Relaxed structures from a DFT study of interstitial Na at the threading edge (a-type) dislocation in SiC (P63mc)

They can include metastable forms and reference structures, such as a clean host or a free molecule. Learned potentials proposed many of the starting structures, and made any amorphous part.

The defect in the dipole's cell (C240NaSi240, net moment 1 μB), relaxed in r2SCAN:
481
Lattice="13.9724 -16.1839 0.0157 16.7774 16.1839 -0.0009 0 0 10.0766" pbc="T T T"
Si 13.529 -5.883 0.009
Si 16.617 -5.841 0.011
Si 19.738 -5.771 0.013
Si 3.004 -3.272 0.006
Si 8.898 -3.33 0.011
Si 11.846 -3.197 0.013
Si 14.889 -3.144 0.016
Si 18.023 -3.054 0.025
Si 24.565 -3.046 0.019
Si 9.936 -0.523 0.011
Si 12.946 -0.444 0.015
Si 15.996 -0.383 0.035
Si 26.516 -0.392 0.012
Si 23.394 -0.257 0.05
Si 4.052 2.107 0.011
Si 7.646 2.097 0.026
Si 10.843 2.242 0.009
Si 13.923 2.31 0.011
Si 16.915 2.389 0.014
Si 9.007 4.909 0.005
Si 12.126 4.995 0.005
Si 15.177 5.049 0.006
Si 13.566 7.716 0.001
Si 16.808 13.046 0.001
Si 4.803 -0.776 0.078
Si 7.105 -0.803 0.114
Si 19.123 -0.237 0.089
C 5.954 -3.476 1.85
C 21.312 -3.335 1.806
C 22.638 2.541 1.834
C 19.713 2.61 1.842
C 14.854 -13.966 1.897
C 13.503 -11.272 1.895
C 16.629 -11.319 1.908
C 10.445 -11.232 1.883
C 9.004 -8.585 1.88
C 12.042 -8.598 1.891
C 15.116 -8.59 1.902
C 18.223 -8.587 1.908
C 21.33 -8.556 1.911
C 7.482 -6.008 1.876
C 10.501 -5.958 1.888
C 13.525 -5.903 1.899
C 16.608 -5.851 1.905
C 19.725 -5.796 1.914
C 22.904 -5.792 1.907
C 8.9 -3.362 1.887
C 3.019 -3.268 1.888
C 11.844 -3.222 1.901
C 14.873 -3.165 1.909
C 18.002 -3.063 1.921
C 24.595 -3.067 1.911
C 7.285 -0.757 1.941
C 4.673 -0.686 1.927
C 1.842 -0.494 1.874
C 10.021 -0.543 1.89
C 12.954 -0.454 1.899
C 15.955 -0.392 1.916
C 26.576 -0.404 1.894
C 29.61 -0.441 1.894
C 23.611 -0.171 1.854
C 18.936 -0.114 1.935
C 4.112 2.092 1.897
C 7.506 2.056 1.907
C 10.772 2.214 1.9
C 13.874 2.299 1.895
C 28.534 2.259 1.885
C 16.845 2.411 1.887
C 25.533 2.355 1.874
C 5.819 4.809 1.895
C 8.976 4.881 1.905
C 12.101 4.971 1.897
C 15.152 5.042 1.89
C 24.213 5.049 1.868
C 18.144 5.12 1.875
C 21.183 5.15 1.874
C 10.471 7.66 1.895
C 13.559 7.701 1.891
C 16.605 7.722 1.884
C 19.647 7.696 1.879
C 22.725 7.654 1.875
C 21.197 10.215 1.874
C 18.173 10.33 1.883
C 12.051 10.39 1.89
C 15.134 10.379 1.886
C 16.816 13.031 1.887
C 13.762 13.065 1.888
Na 21.366 -1.042 2.098
Si 13.223 -14.858 2.522
Si 11.93 -12.156 2.52
Si 15.022 -12.186 2.522
Si 10.508 -9.481 2.522
Si 13.566 -9.493 2.525
Si 16.665 -9.505 2.528
Si 19.785 -9.52 2.528
Si 9 -6.854 2.523
Si 5.946 -6.815 2.521
Si 12.027 -6.834 2.526
Si 15.086 -6.789 2.529
Si 18.191 -6.748 2.532
Si 21.32 -6.702 2.533
Si 4.445 -4.251 2.516
Si 7.45 -4.294 2.517
Si 10.414 -4.209 2.525
Si 13.401 -4.118 2.531
Si 16.491 -4.039 2.536
Si 22.964 -3.958 2.545
Si 26.128 -3.996 2.533
Si 19.669 -3.939 2.546
Si 5.971 -1.777 2.513
Si 8.717 -1.617 2.526
Si 3.19 -1.507 2.533
Si 11.556 -1.437 2.528
Si 14.535 -1.375 2.533
Si 17.638 -1.253 2.545
Si 24.906 -1.257 2.514
Si 28.023 -1.34 2.525
Si 5.725 0.965 2.47
Si 9.282 1.179 2.51
Si 2.378 1.253 2.504
Si 12.432 1.321 2.523
Si 15.464 1.392 2.528
Si 26.945 1.368 2.513
Si 18.384 1.55 2.518
Si 23.987 1.476 2.496
Si 21.158 1.863 2.549
Si 4.211 3.908 2.502
Si 7.42 3.891 2.504
Si 10.591 4.016 2.516
Si 13.678 4.089 2.523
Si 25.674 4.095 2.513
Si 16.688 4.167 2.524
Si 19.671 4.32 2.515
Si 22.677 4.267 2.513
Si 8.928 6.715 2.519
Si 12.035 6.773 2.521
Si 15.095 6.814 2.523
Si 24.24 6.778 2.517
Si 18.121 6.852 2.521
Si 21.181 6.861 2.52
Si 19.661 9.418 2.521
Si 10.485 9.478 2.519
Si 13.583 9.488 2.519
Si 16.635 9.475 2.521
Si 15.253 12.15 2.518
Si 18.264 12.079 2.521
Si 17.072 14.806 2.515
C 5.951 -1.866 4.329
C 13.27 -14.864 4.422
C 11.948 -12.166 4.416
C 15.039 -12.188 4.422
C 10.509 -9.496 4.413
C 13.572 -9.5 4.421
C 16.673 -9.499 4.43
C 19.788 -9.526 4.437
C 9 -6.869 4.406
C 5.942 -6.828 4.401
C 12.023 -6.849 4.417
C 15.082 -6.797 4.429
C 18.205 -6.725 4.439
C 21.322 -6.692 4.44
C 4.44 -4.281 4.388
C 7.45 -4.326 4.393
C 10.408 -4.238 4.408
C 13.376 -4.138 4.425
C 16.472 -4.055 4.439
C 26.171 -4.022 4.434
C 19.719 -3.828 4.449
C 8.739 -1.696 4.404
C 3.233 -1.53 4.407
C 11.504 -1.466 4.421
C 14.455 -1.404 4.427
C 28.089 -1.359 4.42
C 17.475 -1.307 4.434
C 25.044 -1.317 4.411
C 5.664 1.05 4.417
C 9.252 1.178 4.427
C 2.415 1.257 4.416
C 12.371 1.309 4.428
C 15.394 1.373 4.429
C 24 1.434 4.398
C 26.992 1.352 4.41
C 18.288 1.585 4.425
C 21.147 1.703 4.357
C 4.215 3.919 4.412
C 7.409 3.866 4.418
C 10.575 4.006 4.421
C 13.656 4.073 4.423
C 25.673 4.072 4.407
C 16.666 4.163 4.421
C 22.674 4.223 4.391
C 19.664 4.288 4.393
C 8.92 6.706 4.422
C 12.03 6.762 4.421
C 15.091 6.804 4.417
C 18.119 6.838 4.405
C 21.178 6.842 4.397
C 24.238 6.765 4.402
C 19.66 9.403 4.399
C 10.489 9.47 4.423
C 13.595 9.474 4.417
C 16.644 9.464 4.408
C 15.286 12.135 4.41
C 18.285 12.066 4.401
C 17.126 14.788 4.41
C 22.993 -3.971 4.451
C 22.029 -1.259 4.571
Si 20.814 -0.071 4.644
Si 14.882 -13.972 5.045
Si 10.449 -11.255 5.04
Si 13.513 -11.282 5.042
Si 16.635 -11.319 5.041
Si 9.003 -8.599 5.042
Si 12.041 -8.613 5.044
Si 15.115 -8.598 5.046
Si 18.23 -8.58 5.049
Si 21.328 -8.556 5.05
Si 7.478 -6.028 5.043
Si 10.494 -5.978 5.045
Si 13.513 -5.917 5.048
Si 19.752 -5.742 5.05
Si 5.949 -3.521 5.047
Si 3.045 -3.283 5.035
Si 11.811 -3.24 5.047
Si 24.665 -3.081 5.046
Si 4.785 -0.705 5.003
Si 23.612 -0.354 5.019
Si 26.635 -0.424 5.036
Si 7.494 2.015 5.042
Si 4.11 2.107 5.023
Si 10.742 2.208 5.045
Si 28.562 2.243 5.041
Si 25.544 2.298 5.036
Si 22.657 2.49 5.031
Si 19.683 2.58 5.045
Si 5.817 4.801 5.033
Si 8.965 4.862 5.032
Si 12.087 4.961 5.041
Si 15.134 5.033 5.046
Si 24.213 5.031 5.036
Si 18.137 5.108 5.044
Si 21.182 5.124 5.032
Si 22.721 7.641 5.039
Si 10.47 7.654 5.037
Si 13.56 7.692 5.04
Si 16.607 7.714 5.041
Si 19.647 7.685 5.039
Si 21.195 10.201 5.04
Si 18.184 10.323 5.037
Si 12.07 10.377 5.038
Si 15.15 10.371 5.038
Si 16.852 13.022 5.036
Si 13.807 13.058 5.033
Si 16.599 -5.86 5.052
Si 22.914 -5.782 5.051
Si 8.888 -3.418 5.051
Si 14.832 -3.179 5.052
Si 17.963 -3.062 5.06
Si 21.467 -2.962 5.077
Si 7.256 -1.014 5.098
Si 9.945 -0.561 5.069
Si 1.917 -0.504 5.057
Si 12.873 -0.472 5.056
Si 29.67 -0.453 5.051
Si 15.84 -0.408 5.059
Si 18.654 -0.117 5.124
Si 13.827 2.282 5.053
Si 16.779 2.406 5.067
C 14.871 -13.967 6.939
C 13.507 -11.269 6.931
C 16.628 -11.31 6.936
C 10.445 -11.24 6.925
C 9.005 -8.576 6.921
C 12.04 -8.594 6.93
C 15.114 -8.588 6.939
C 18.23 -8.583 6.947
C 21.33 -8.554 6.948
C 7.482 -5.997 6.916
C 10.492 -5.945 6.926
C 13.517 -5.897 6.938
C 16.607 -5.852 6.949
C 19.742 -5.753 6.947
C 5.949 -3.499 6.908
C 3.038 -3.281 6.905
C 8.864 -3.349 6.916
C 11.807 -3.218 6.931
C 14.848 -3.165 6.942
C 24.601 -3.062 6.947
C 5.127 -0.786 6.877
C 6.764 -0.808 6.891
C 2.04 -0.509 6.938
C 9.791 -0.547 6.946
C 12.845 -0.463 6.942
C 15.866 -0.406 6.948
C 26.623 -0.415 6.926
C 29.691 -0.449 6.938
C 23.593 -0.324 6.916
C 4.109 2.112 6.926
C 7.58 2.089 6.939
C 10.785 2.23 6.941
C 13.861 2.296 6.943
C 25.532 2.314 6.918
C 28.552 2.252 6.929
C 22.625 2.54 6.886
C 19.741 2.573 6.901
C 5.828 4.793 6.934
C 8.991 4.898 6.927
C 12.104 4.984 6.933
C 15.156 5.035 6.933
C 18.155 5.116 6.92
C 24.208 5.057 6.913
C 21.181 5.174 6.897
C 10.468 7.677 6.933
C 13.563 7.705 6.931
C 16.61 7.726 6.923
C 19.645 7.71 6.913
C 22.723 7.672 6.914
C 21.194 10.223 6.913
C 18.179 10.337 6.917
C 12.052 10.396 6.932
C 15.144 10.385 6.925
C 16.847 13.033 6.919
C 13.781 13.068 6.923
C 22.882 -5.747 6.951
C 17.983 -3.075 6.958
C 21.307 -2.898 6.982
C 18.819 -0.295 6.991
C 16.846 2.365 6.952
Si 4.574 -2.494 7.547
Si 22.342 0.834 7.534
Si 24.139 3.324 7.549
Si 21.194 3.48 7.544
Si 16.524 -13.112 7.569
Si 13.363 -13.047 7.564
Si 11.995 -10.365 7.562
Si 15.084 -10.39 7.565
Si 18.226 -10.436 7.568
Si 8.969 -10.311 7.56
Si 7.49 -7.711 7.562
Si 10.522 -7.7 7.564
Si 13.567 -7.688 7.566
Si 16.658 -7.674 7.569
Si 19.771 -7.622 7.567
Si 5.954 -5.182 7.564
Si 8.96 -5.094 7.568
Si 11.964 -5.002 7.566
Si 15.018 -4.965 7.569
Si 18.126 -4.892 7.571
Si 24.486 -4.864 7.569
Si 21.306 -4.796 7.563
Si 7.336 -2.544 7.571
Si 10.238 -2.328 7.568
Si 13.244 -2.253 7.569
Si 16.31 -2.193 7.577
Si 26.259 -2.184 7.567
Si 19.472 -2.061 7.585
Si 23.082 -2.072 7.579
Si 3.756 0.339 7.567
Si 8.079 0.336 7.589
Si 0.566 0.447 7.559
Si 11.217 0.453 7.576
Si 14.266 0.516 7.579
Si 25.191 0.55 7.561
Si 28.223 0.484 7.566
Si 17.245 0.595 7.622
Si 20.075 0.878 7.562
Si 5.837 2.924 7.571
Si 9.119 3.091 7.562
Si 12.269 3.193 7.568
Si 27.085 3.18 7.559
Si 15.305 3.261 7.578
Si 18.239 3.384 7.565
Si 7.385 5.769 7.556
Si 10.517 5.859 7.559
Si 13.607 5.92 7.563
Si 16.635 5.976 7.563
Si 19.656 5.995 7.559
Si 22.717 5.959 7.557
Si 21.187 8.512 7.559
Si 8.903 8.588 7.556
Si 12.017 8.598 7.559
Si 15.093 8.616 7.559
Si 18.139 8.595 7.558
Si 19.725 11.16 7.557
Si 13.631 11.29 7.556
Si 16.701 11.265 7.556
Si 18.422 13.903 7.555
Si 15.381 13.964 7.553
C 8.96 -10.302 9.441
C 7.493 -7.694 9.441
C 5.958 -5.151 9.435
C 4.518 -2.48 9.429
C 7.395 -2.503 9.437
C 3.568 0.368 9.435
C 8.278 0.376 9.445
C 25.07 0.575 9.433
C 20.402 0.891 9.442
C 22.05 0.861 9.422
C 27.052 3.198 9.443
C 24.11 3.335 9.418
C 18.285 3.392 9.431
C 21.201 3.535 9.408
C 16.649 5.982 9.447
C 19.66 6.014 9.437
C 22.722 5.979 9.433
C 21.192 8.524 9.44
C 18.135 8.603 9.445
C 19.711 11.166 9.446
C 16.683 11.275 9.45
C 18.371 13.914 9.446
C 15.331 13.972 9.448
C 14.442 -15.723 9.457
C 16.496 -13.103 9.471
C 13.329 -13.034 9.458
C 11.984 -10.353 9.454
C 15.075 -10.381 9.466
C 18.227 -10.439 9.474
C 10.525 -7.69 9.451
C 13.57 -7.676 9.462
C 16.664 -7.667 9.471
C 19.769 -7.619 9.474
C 8.978 -5.075 9.45
C 11.981 -4.984 9.461
C 15.038 -4.948 9.468
C 18.143 -4.879 9.476
C 24.468 -4.858 9.472
C 21.305 -4.829 9.461
C 10.292 -2.303 9.457
C 13.301 -2.235 9.466
C 16.374 -2.178 9.479
C 26.204 -2.178 9.469
C 19.559 -2.059 9.51
C 23.015 -2.075 9.494
C 11.331 0.477 9.456
C 14.371 0.535 9.468
C 28.142 0.497 9.455
C 17.41 0.624 9.49
C 5.843 2.883 9.468
C 9.154 3.107 9.469
C 12.312 3.21 9.464
C 15.352 3.279 9.46
C 7.387 5.769 9.463
C 10.529 5.868 9.462
C 13.622 5.931 9.457
C 8.904 8.586 9.459
C 12.014 8.606 9.457
C 15.091 8.623 9.451
C 13.612 11.298 9.452
Si 21.306 -2.968 10.036
Si 22.581 2.547 10.041
Si 14.821 -13.961 10.084
Si 13.489 -11.262 10.082
Si 16.612 -11.307 10.087
Si 10.43 -11.229 10.077
Si 9.001 -8.566 10.079
Si 12.038 -8.585 10.082
Si 15.112 -8.58 10.085
Si 18.227 -8.584 10.086
Si 21.33 -8.552 10.089
Si 7.483 -5.974 10.081
Si 10.502 -5.935 10.083
Si 22.887 -5.758 10.086
Si 5.95 -3.435 10.065
Si 1.907 -0.496 10.068
Si 29.604 -0.436 10.086
Si 25.486 2.328 10.072
Si 28.503 2.261 10.078
Si 19.812 2.58 10.052
Si 5.828 4.79 10.072
Si 18.177 5.125 10.075
Si 24.197 5.062 10.068
Si 21.187 5.2 10.077
Si 10.476 7.682 10.076
Si 16.613 7.733 10.078
Si 19.648 7.727 10.078
Si 22.729 7.686 10.076
Si 21.198 10.245 10.078
Si 18.168 10.344 10.078
Si 12.041 10.409 10.074
Si 15.13 10.396 10.076
Si 13.741 13.084 10.075

The defect in the dipole's cell (C240NaSi240, net moment 1 μB), relaxed in r2SCAN:
481
Lattice="13.9724 -16.1839 0.0157 16.7774 16.1839 -0.0009 0 0 10.0766" pbc="T T T"
Si 14.817 -13.962 0.019
Si 13.484 -11.263 0.019
Si 10.419 -11.235 0.032
Si 8.995 -8.572 0.026
Si 12.035 -8.587 0.017
Si 7.483 -5.977 0.017
Si 10.501 -5.938 0.013
Si 3.006 -3.273 0.014
Si 8.9 -3.331 0.014
Si 26.499 -0.403 0.036
Si 29.596 -0.439 0.023
Si 4.05 2.107 0.013
Si 7.648 2.098 0.019
Si 28.492 2.259 0.029
Si 19.812 2.569 0.047
Si 18.18 5.121 0.021
Si 24.183 5.052 0.047
Si 21.184 5.188 0.048
Si 16.616 7.73 0.008
Si 19.651 7.721 0.021
Si 22.726 7.679 0.026
Si 21.199 10.242 0.015
Si 18.171 10.341 0.011
Si 15.133 10.393 0.002
Si 16.81 13.044 0.008
Si 13.745 13.079 0.003
Si 4.803 -0.776 0.082
Si 7.107 -0.802 0.115
Si 19.127 -0.259 0.052
Si 23.3 -0.317 0.122
Si 25.461 2.317 0.053
Si 22.549 2.521 0.084
C 16.801 2.422 1.84
C 14.846 -13.967 1.908
C 10.426 -11.252 1.914
C 13.496 -11.276 1.909
C 16.628 -11.317 1.908
C 8.992 -8.6 1.904
C 12.036 -8.606 1.902
C 15.114 -8.592 1.9
C 18.229 -8.577 1.895
C 21.329 -8.548 1.895
C 7.48 -6.013 1.889
C 10.499 -5.964 1.894
C 13.525 -5.906 1.893
C 16.61 -5.854 1.885
C 19.746 -5.757 1.879
C 22.898 -5.778 1.88
C 5.955 -3.476 1.857
C 8.901 -3.364 1.889
C 3.021 -3.268 1.896
C 11.845 -3.225 1.893
C 14.876 -3.167 1.884
C 18 -3.071 1.871
C 24.616 -3.088 1.902
C 21.365 -3.006 1.902
C 7.286 -0.755 1.943
C 4.672 -0.686 1.931
C 1.836 -0.495 1.882
C 10.022 -0.545 1.882
C 12.953 -0.455 1.877
C 15.942 -0.39 1.855
C 26.533 -0.415 1.921
C 29.593 -0.444 1.909
C 18.91 -0.155 1.934
C 4.109 2.093 1.898
C 7.506 2.057 1.9
C 10.769 2.214 1.885
C 13.863 2.3 1.871
C 25.48 2.301 1.925
C 28.514 2.251 1.913
C 19.724 2.571 1.902
C 5.819 4.811 1.887
C 8.974 4.884 1.892
C 12.097 4.974 1.883
C 15.145 5.046 1.879
C 24.178 5.01 1.92
C 18.151 5.111 1.894
C 21.178 5.124 1.917
C 22.721 7.642 1.901
C 10.468 7.666 1.882
C 13.559 7.7 1.885
C 16.609 7.719 1.89
C 19.651 7.688 1.897
C 21.199 10.212 1.888
C 18.176 10.328 1.893
C 12.055 10.384 1.884
C 15.137 10.378 1.889
C 16.817 13.031 1.894
C 13.764 13.063 1.894
C 23.385 -0.366 2.032
C 22.521 2.423 1.955
Si 13.213 -14.859 2.54
Si 11.92 -12.16 2.544
Si 15.018 -12.185 2.53
Si 10.498 -9.491 2.543
Si 13.563 -9.495 2.533
Si 16.667 -9.5 2.523
Si 19.786 -9.516 2.515
Si 8.996 -6.863 2.537
Si 5.945 -6.824 2.539
Si 12.026 -6.837 2.53
Si 15.088 -6.79 2.52
Si 18.202 -6.732 2.508
Si 21.32 -6.692 2.508
Si 4.447 -4.254 2.525
Si 7.451 -4.297 2.524
Si 10.415 -4.212 2.525
Si 13.403 -4.12 2.518
Si 16.494 -4.046 2.507
Si 22.971 -3.964 2.497
Si 26.139 -4.011 2.53
Si 19.69 -3.901 2.497
Si 5.972 -1.777 2.517
Si 8.719 -1.618 2.524
Si 3.189 -1.508 2.54
Si 11.559 -1.438 2.515
Si 14.533 -1.375 2.499
Si 17.558 -1.283 2.477
Si 24.904 -1.306 2.547
Si 28.006 -1.345 2.542
Si 5.723 0.965 2.471
Si 9.281 1.177 2.5
Si 2.374 1.253 2.511
Si 12.427 1.32 2.503
Si 15.449 1.393 2.498
Si 18.321 1.608 2.479
Si 4.21 3.909 2.5
Si 7.42 3.892 2.495
Si 10.59 4.017 2.503
Si 13.675 4.09 2.507
Si 16.682 4.176 2.512
Si 8.927 6.718 2.505
Si 12.034 6.775 2.51
Si 15.096 6.814 2.518
Si 18.126 6.841 2.534
Si 19.664 9.411 2.535
Si 10.481 9.483 2.502
Si 13.586 9.483 2.516
Si 16.638 9.471 2.527
Si 15.257 12.147 2.524
Si 18.267 12.076 2.53
Si 17.065 14.805 2.524
Si 23.907 1.442 2.584
Si 26.922 1.359 2.553
Si 25.646 4.074 2.556
Si 22.637 4.184 2.576
Si 19.671 4.272 2.555
Si 21.18 6.838 2.55
Si 24.226 6.753 2.55
Si 21.021 1.579 2.78
Si 21.629 -1.352 2.883
C 20.135 -0.18 2.873
C 5.955 -1.866 4.333
C 13.271 -14.863 4.44
C 11.951 -12.163 4.439
C 15.039 -12.188 4.431
C 10.515 -9.487 4.433
C 13.574 -9.499 4.428
C 16.672 -9.503 4.425
C 19.789 -9.526 4.425
C 9.003 -6.867 4.419
C 5.943 -6.829 4.418
C 12.027 -6.846 4.421
C 15.085 -6.795 4.42
C 18.199 -6.741 4.417
C 21.323 -6.693 4.417
C 4.441 -4.281 4.397
C 7.452 -4.326 4.4
C 10.412 -4.237 4.408
C 13.381 -4.134 4.412
C 16.476 -4.048 4.411
C 22.997 -3.967 4.41
C 26.16 -4.013 4.433
C 19.671 -3.912 4.401
C 8.748 -1.697 4.403
C 3.235 -1.529 4.414
C 11.519 -1.464 4.409
C 14.489 -1.395 4.397
C 28.084 -1.356 4.437
C 17.534 -1.289 4.356
C 25.044 -1.311 4.435
C 5.662 1.053 4.418
C 9.257 1.177 4.418
C 2.414 1.258 4.422
C 12.38 1.309 4.408
C 15.411 1.376 4.4
C 26.998 1.359 4.45
C 18.311 1.63 4.368
C 4.215 3.92 4.41
C 7.411 3.865 4.409
C 10.577 4.006 4.407
C 13.659 4.075 4.407
C 25.691 4.099 4.45
C 16.669 4.166 4.409
C 19.668 4.284 4.434
C 8.922 6.705 4.408
C 12.03 6.765 4.41
C 15.091 6.807 4.412
C 18.12 6.839 4.418
C 21.179 6.843 4.427
C 24.244 6.772 4.434
C 19.661 9.404 4.413
C 10.486 9.474 4.408
C 13.593 9.478 4.414
C 16.644 9.466 4.414
C 15.283 12.138 4.416
C 18.285 12.067 4.409
C 17.124 14.789 4.42
C 24.056 1.539 4.461
C 22.689 4.243 4.451
C 21.191 1.679 4.57
Si 18.858 -0.068 4.75
Si 21.368 -3.079 4.903
Si 16.636 -11.32 5.041
Si 15.117 -8.596 5.043
Si 18.228 -8.587 5.036
Si 21.33 -8.558 5.033
Si 13.517 -5.913 5.042
Si 16.602 -5.856 5.032
Si 19.735 -5.772 5.022
Si 22.913 -5.783 5.033
Si 3.046 -3.283 5.043
Si 11.816 -3.238 5.039
Si 14.84 -3.172 5.027
Si 17.967 -3.052 5.016
Si 4.79 -0.703 5.007
Si 12.896 -0.47 5.034
Si 15.896 -0.398 5.014
Si 7.496 2.013 5.035
Si 4.111 2.108 5.024
Si 10.748 2.207 5.03
Si 13.839 2.283 5.029
Si 16.804 2.41 5.041
Si 5.819 4.8 5.025
Si 8.967 4.861 5.019
Si 12.09 4.96 5.026
Si 15.14 5.034 5.036
Si 10.47 7.654 5.024
Si 13.561 7.692 5.034
Si 16.609 7.713 5.045
Si 18.185 10.322 5.046
Si 12.067 10.379 5.032
Si 15.151 10.371 5.041
Si 16.852 13.022 5.043
Si 13.804 13.059 5.04
Si 14.884 -13.971 5.056
Si 13.517 -11.279 5.055
Si 10.459 -11.239 5.07
Si 9.005 -8.594 5.063
Si 12.045 -8.607 5.054
Si 7.478 -6.028 5.055
Si 10.497 -5.976 5.051
Si 5.951 -3.522 5.054
Si 8.892 -3.42 5.053
Si 24.653 -3.074 5.054
Si 7.264 -1.022 5.102
Si 9.957 -0.561 5.061
Si 1.919 -0.503 5.064
Si 26.649 -0.409 5.072
Si 29.672 -0.449 5.065
Si 23.76 -0.169 5.058
Si 28.57 2.249 5.068
Si 25.579 2.351 5.093
Si 22.63 2.517 5.121
Si 19.749 2.554 5.091
Si 24.215 5.042 5.079
Si 18.147 5.102 5.055
Si 21.181 5.121 5.066
Si 22.72 7.64 5.064
Si 19.648 7.683 5.056
Si 21.195 10.2 5.053
Na 21.255 -0.535 5.625
C 19.001 -0.29 6.76
C 13.508 -11.267 6.945
C 16.629 -11.309 6.937
C 9.01 -8.572 6.943
C 12.043 -8.592 6.942
C 15.117 -8.586 6.936
C 18.233 -8.579 6.934
C 21.332 -8.55 6.932
C 7.484 -5.997 6.929
C 10.495 -5.943 6.932
C 13.52 -5.895 6.932
C 16.611 -5.848 6.928
C 19.747 -5.743 6.921
C 22.881 -5.735 6.932
C 5.951 -3.499 6.915
C 3.038 -3.28 6.913
C 8.868 -3.349 6.919
C 11.812 -3.216 6.923
C 14.855 -3.163 6.918
C 17.993 -3.065 6.914
C 24.602 -3.057 6.947
C 21.316 -2.83 6.859
C 5.131 -0.785 6.881
C 6.769 -0.809 6.893
C 2.037 -0.508 6.946
C 9.803 -0.547 6.938
C 12.87 -0.463 6.921
C 15.918 -0.409 6.901
C 23.558 -0.3 6.938
C 4.109 2.113 6.928
C 7.583 2.089 6.933
C 10.793 2.23 6.926
C 13.873 2.296 6.917
C 16.867 2.373 6.925
C 5.83 4.795 6.926
C 8.993 4.899 6.915
C 12.107 4.986 6.919
C 15.161 5.038 6.923
C 18.154 5.125 6.935
C 21.184 5.18 6.937
C 10.468 7.682 6.919
C 13.564 7.708 6.925
C 16.61 7.73 6.928
C 19.645 7.712 6.931
C 22.725 7.673 6.939
C 21.195 10.223 6.926
C 18.179 10.339 6.926
C 12.052 10.4 6.926
C 15.143 10.388 6.928
C 16.846 13.035 6.927
C 13.779 13.071 6.929
C 14.87 -13.965 6.951
C 10.448 -11.237 6.957
C 26.605 -0.407 6.962
C 29.682 -0.446 6.953
C 25.536 2.323 6.983
C 28.551 2.256 6.958
C 19.738 2.602 6.957
C 22.655 2.58 6.982
C 24.218 5.068 6.961
Si 18.129 -4.884 7.54
Si 21.309 -4.773 7.529
Si 16.322 -2.193 7.538
Si 19.486 -2.046 7.511
Si 14.298 0.518 7.546
Si 17.327 0.594 7.505
Si 12.276 3.194 7.549
Si 7.387 5.77 7.544
Si 10.519 5.86 7.545
Si 16.524 -13.111 7.573
Si 13.364 -13.044 7.582
Si 11.996 -10.362 7.582
Si 15.085 -10.388 7.569
Si 18.228 -10.434 7.562
Si 8.971 -10.304 7.595
Si 7.49 -7.71 7.582
Si 10.524 -7.698 7.577
Si 13.568 -7.686 7.567
Si 16.661 -7.671 7.557
Si 19.774 -7.617 7.552
Si 22.874 -7.593 7.556
Si 5.955 -5.183 7.575
Si 8.961 -5.094 7.575
Si 11.966 -5 7.564
Si 15.021 -4.961 7.553
Si 24.488 -4.863 7.561
Si 4.577 -2.493 7.553
Si 7.339 -2.546 7.576
Si 10.243 -2.328 7.564
Si 13.253 -2.252 7.552
Si 26.262 -2.183 7.578
Si 23.093 -2.067 7.564
Si 3.757 0.34 7.571
Si 8.087 0.337 7.585
Si 0.564 0.448 7.57
Si 11.232 0.454 7.561
Si 28.218 0.489 7.591
Si 25.175 0.561 7.619
Si 20.105 0.922 7.585
Si 22.357 0.901 7.642
Si 5.839 2.924 7.567
Si 9.124 3.091 7.55
Si 27.088 3.186 7.603
Si 15.316 3.26 7.552
Si 24.146 3.348 7.631
Si 18.246 3.398 7.588
Si 21.197 3.493 7.607
Si 13.611 5.92 7.553
Si 16.638 5.979 7.567
Si 19.657 5.997 7.583
Si 22.718 5.962 7.594
Si 21.188 8.512 7.577
Si 12.018 8.598 7.55
Si 15.095 8.616 7.56
Si 18.14 8.595 7.569
Si 19.726 11.159 7.567
Si 13.633 11.29 7.557
Si 16.702 11.265 7.563
Si 18.423 13.903 7.563
Si 15.382 13.964 7.562
C 5.959 -5.152 9.446
C 18.142 -4.878 9.443
C 21.306 -4.77 9.442
C 4.519 -2.479 9.436
C 7.396 -2.503 9.442
C 13.303 -2.237 9.449
C 16.374 -2.185 9.44
C 3.565 0.368 9.439
C 8.281 0.375 9.442
C 11.338 0.476 9.442
C 14.383 0.535 9.434
C 17.45 0.599 9.42
C 12.313 3.211 9.446
C 15.351 3.28 9.431
C 10.528 5.872 9.449
C 13.622 5.932 9.446
C 12.015 8.606 9.448
C 14.435 -15.724 9.468
C 16.493 -13.102 9.476
C 13.321 -13.037 9.476
C 11.978 -10.358 9.474
C 15.072 -10.382 9.47
C 18.227 -10.435 9.468
C 8.951 -10.31 9.477
C 7.491 -7.698 9.461
C 10.522 -7.694 9.465
C 13.568 -7.678 9.464
C 16.664 -7.666 9.459
C 19.773 -7.608 9.455
C 22.873 -7.587 9.457
C 8.977 -5.077 9.458
C 11.981 -4.986 9.459
C 15.038 -4.951 9.452
C 24.473 -4.858 9.461
C 10.293 -2.304 9.453
C 26.206 -2.182 9.475
C 19.562 -2.056 9.454
C 23.01 -2.087 9.478
C 25.018 0.549 9.519
C 28.126 0.493 9.48
C 22.026 0.844 9.504
C 20.4 0.883 9.478
C 5.843 2.885 9.464
C 9.155 3.108 9.457
C 27.036 3.188 9.486
C 24.086 3.321 9.503
C 18.292 3.392 9.454
C 21.199 3.521 9.471
C 7.387 5.773 9.451
C 16.652 5.982 9.452
C 19.662 6.009 9.462
C 22.718 5.972 9.471
C 21.193 8.522 9.458
C 15.093 8.623 9.453
C 18.137 8.601 9.456
C 19.712 11.165 9.456
C 13.614 11.297 9.453
C 16.685 11.274 9.456
C 18.372 13.914 9.454
C 15.331 13.97 9.457
Si 16.006 -0.384 10.048
Si 16.915 2.385 10.049
Si 16.611 -11.305 10.088
Si 15.111 -8.58 10.083
Si 18.23 -8.578 10.073
Si 21.33 -8.547 10.072
Si 13.529 -5.885 10.08
Si 16.618 -5.84 10.067
Si 19.745 -5.751 10.056
Si 22.879 -5.743 10.059
Si 5.951 -3.436 10.072
Si 11.848 -3.198 10.082
Si 14.891 -3.146 10.068
Si 18.025 -3.056 10.052
Si 24.573 -3.053 10.084
Si 21.308 -2.912 10.076
Si 1.904 -0.498 10.076
Si 9.942 -0.523 10.08
Si 12.956 -0.444 10.069
Si 10.846 2.242 10.071
Si 13.926 2.311 10.062
Si 5.829 4.792 10.065
Si 9.008 4.911 10.069
Si 12.126 4.996 10.068
Si 15.179 5.048 10.071
Si 10.474 7.687 10.062
Si 13.568 7.715 10.072
Si 12.045 10.405 10.068
